Simulation summary

1. NiCdSb4 (P21/c): DFT-PBE mean Ni–neighbor distance (6 nearest neighbors) 2.604 Å
2. triclinic Y4TiNi3O12 (P-1, #2): DFT-PBE mean Ni–neighbor distance (6 nearest neighbors) 2.012 Å